Al diffusion along the coincidence interface between Rh (111) and the (0001) face of β-Si3N4, 25:3 surface unit cells, twist angle 30°, in-plane strain in Si3N4 of 2% and 2% | r²SCAN (remark: this method missed its lab check; an idealized interface) | relative stability of substitutional Al (energy above the lowest-energy Al state there) 0.00 eV | excess energy of the Al_Rh–V_Rh defect complex over the most favorable Al state there 0.70 eV | interstitial or interstitialcy Al defect energy, with the most stable Al state there as zero 1.10 eV
in-plane Al diffusion at the Rh(111)/TiN(111) coincidence interface (N-terminated TiN), 16:13 surface unit cells, twist angle 13.9°, in-plane strain in TiN of -0.4% and -0.4% | PBEsol (remark: the same calculation in r2SCAN missed its lab check; an idealized interface) | relative stability of substitutional Al (energy above the lowest-energy Al state there) 0.00 eV | excess energy of the Al_Rh–V_Rh defect complex over the most favorable Al state there 0.49 eV
Al GB diffusion in fcc Rh (along the Σ3(112)[1-10] STGB) | PBEsol (remark: the same calculation in r2SCAN missed its lab check) | relative stability of substitutional Al (energy above the lowest-energy Al state there) 0.00 eV | excess energy of the Al_Rh–V_Rh defect complex over the most favorable Al state there 1.67 eV | interstitial or interstitialcy Al defect energy, with the most stable Al state there as zero 1.75 eV
Al transport along the Σ9 (221) symmetric [1-10]-tilt grain boundary in face-centered cubic Ir | r²SCAN (remark: this method missed its lab check) | relative stability of substitutional Al (energy above the lowest-energy Al state there) 0.00 eV | excess energy of the Al_Ir–V_Ir defect complex over the most favorable Al state there 1.23 eV | interstitial or interstitialcy Al defect energy, with the most stable Al state there as zero 1.22 eV